{"compound": "intermetallic CoPd", "space_group": "P-6m2, no. 187", "system": "(11-20) surface, 5.3-Å-thick slab", "expt.": "bulk Pd0.5Co0.5 (alloy): band gap 0 eV (metallic, no gap)", "method": "PBE", "calculated energy gap [eV]": 0.00}